With PBE0, we obtain for a (11-20)-oriented surface of rhombohedral potassium yttrium tetrafluoride (R-3m) (6.0 Å thin film) a computed direct band gap of 8.941 eV.

Calculations on a (110)-oriented surface of indium(III) phosphide (16.6 Å thin film) with HSE06@PBE yield a computed direct band gap of 1.681 eV. As measured, bulk InP (F-43m) has a band gap of 1.35 eV (300 K).

Calculations on a sheet of SnSSe (Cm) (2 layers) with PBE+D3(BJ) yield a computed direct band gap of 0.888 eV.

Calculations on corundum-type indium sesquioxide with HSE06@PBE yield a computed direct band gap of 2.660 eV. As measured, In2O3 (bixbyite, Ia-3) has a band gap of 2.9 eV (direct).

With hybrid DFT (HSE06), we obtain for a (11-20)-oriented surface of rhombohedral Al2AsBi (R3m) (8.5 Å thin film) a computed direct band gap of 1.626 eV.

With DFT (r2SCAN), we obtain for a (010)-oriented surface of orthorhombic GeZrO4 (Cmmm) (13.4 Å thin film) a computed direct band gap of 1.767 eV.

With DFT-PBE, we obtain for an atomically thin sheet of rhombohedral indium monoselenide (R3m) (1-layer) a computed direct band gap of 1.754 eV. As measured, bulk InSe (rhombohedral, R3m) has a smallest direct gap of 1.35 eV.

With PBEsol+D3(BJ), we obtain for a (11-20)-oriented surface of CuPt-ordered Ga2PAs (3.9 Å thin film) a computed direct band gap of 1.975 eV. When GaP0.5As0.5 (alloy, F-43m) is measured, the smallest direct gap is 2.04 eV (polycrystal, 1e+17 carriers per cm³, 300 K, electroreflectance).

With HSE06@PBE, we obtain for a (11-20)-oriented surface of 2H-LiNbS2 (P6_3/mmc) (8.4 Å thin film) a computed direct band gap of 0.540 eV.

With r²SCAN+D3(BJ), we obtain for a sheet of InGaSSe (R3m) (4 layers) a computed direct band gap of 0.729 eV.

With DFT-PBEsol, we obtain for monoclinic Li3Al2GaO6 (C2/m) a computed direct band gap of 5.420 eV.

With DFT-PBEsol, we obtain for a (0001)-oriented surface of rhombohedral bismuth (R-3m) (3.9 Å thin film) a computed direct band gap of 0.478 eV. In the lab, bulk Bi (R-3m) shows a smallest direct gap of 0.01 eV (0 K, L-point gap of a semimetal, indirect band overlap).

With DFT-PBE, we obtain for the (110) surface of zinc-blende GaN (F-43m) (4.8 Å film) a computed direct band gap of 1.865 eV. As measured, bulk GaN (cubic, F-43m) has a band gap of 3.23 eV (300 K).

Calculations on an atomically thin sheet of trigonal In2SeS (P3m1) (3 ML) with PBE+D3(BJ) yield a computed direct band gap of 0.975 eV.

With HSE06@PBE, we obtain for a (100)-oriented surface of orthorhombic GeSi3 (Pmn2_1) (H-passivated thin film, t = 3.9 Å) a computed direct band gap of 2.829 eV.

Calculations on monoclinic BaPSe3 (P2_1/c) with hybrid DFT (HSE06) yield a computed direct band gap of 3.136 eV.